Simulation summary

DFT (PBEsol) gives Sc2Ga3 [Immm] (+1% biaxial strain in the (100) plane) an average volume per atom of 18.5 Å^3/atom.
r²SCAN+SOC predicts that La2MnPd3P4 [P-4m2] (remark: not the ground state) has a density of states N(E) averaged over approximately E_F ± 0.2 eV of 0.324 states/eV per atom, a highest spin moment of any atom of 3.772 μB and a largest magnitude of the atomic orbital moment μ_L of 0.008 μB.
HSE06 hybrid DFT gives La2MnPt3As4 [#115] (antiferromagnetic order between adjacent (001) planes) (remark: doubtful: it includes the strain energy of another functional's geometry) an energy referenced to the solution from a ferromagnetic initial guess of 9.21 meV per Mn atom.
HSE12 gives SrPb2SnTe4 [#123] a theoretical E_gap of 1.08 eV.
r²SCAN+SOC gives Ba6MgHg [#139] an E_form of -0.16 eV/atom.
mBEEF gives Ta2NbMo3 [#166] an E_form of 0.08 eV/atom.
PET-OMat-S (machine-learned potential) gives ZrTiV3Ni [#160] an elastic modulus C44 of 50.64 GPa, a Voigt-Reuss-Hill Poisson ratio ν_VRH of 0.359, a polycrystalline longitudinal sound velocity of 5.620 km s⁻¹, a polycrystalline transverse sound velocity of 2.635 km s⁻¹ and a Debye temperature derived from elastic moduli of 356.8 K.
MACE-MPA-0 (machine-learned potential) gives Mn7NiN2 [P4/mmm] an average volume per atom of 10.5 Å^3/atom.
HSE06 hybrid DFT predicts that C3H6CrN2O6 [#11] has a theoretical E_gap of 2.85 eV.
SevenNet-0 (machine-learned potential) predicts that Ba2AlAgO4 [#123] has a compression modulus of 78 GPa.
HSE06+D3(BJ) gives AgH4C2N3Se2 [#14] (fixed AgH4C2N3S2 cell) a theoretical direct gap E_g,dir of 3.022 eV.
r2SCAN meta-GGA predicts that Mg3Hg3Se2Te4 [#156] has a theoretical E_gap of 0.37 eV.
PBEsol+DMFT predicts that BaLaMn2S5 [#123] ((001) in-plane biaxial strain of +1.5%, no out-of-plane cell relaxation) has a largest lasting magnetic moment of any d shell in the paramagnetic regime of 3.926 μB and a largest unscreened (instantaneous) d-shell local moment of 4.044 μB.
mBEEF predicts that TlInCl6 [#5] ((001) in-plane biaxial strain of -3.6%, no out-of-plane cell relaxation) has a conduction-band effective mass of 1.07 m_0.
optPBE-vdW gives CaZn7O12 [Im-3] an E_form of -1.15 eV/atom.
r²SCAN+D3(BJ) gives Nb3VSe10 [Pm] (+2% biaxial strain in the (001) plane) (remark: doubtful: the gap is so narrow that the bands may be crossed or inverted) a theoretical direct gap E_g,dir of 0.093 eV.
DFT-LDA gives Sr2Ni6Sn [C2/m] a theoretical E_gap of 0.00 eV.
DFT (PBEsol) predicts that Ag3HfCl7 [#8] has an E_form of -1.06 eV/atom.
r2SCAN meta-GGA predicts that Mn2GeAl [P4/mmm] has a net magnetic moment μ of 1.15 Bohr magnetons per atom.
evGW0@r²SCAN gives SrNiTeO6 [#149] a theoretical direct gap E_g,dir of 3.558 eV.
evGW@r²SCAN predicts that xenon tetrafluoride [#87] (at p = 2 GPa) has a theoretical direct gap E_g,dir of 8.397 eV.
revTPSS predicts that PbNi2Cl6 [P-31m] has a net magnetic moment μ of 0.44 Bohr magnetons per atom.
DFT (PBEsol) predicts that potassium hexafluoroantimonate(V) [#148] (fixed KUF6 cell) has a compression modulus of 7 GPa.
DFT (PBEsol) predicts that La3LuNi4Sn2 [#38] has an E_form of -0.55 eV/atom.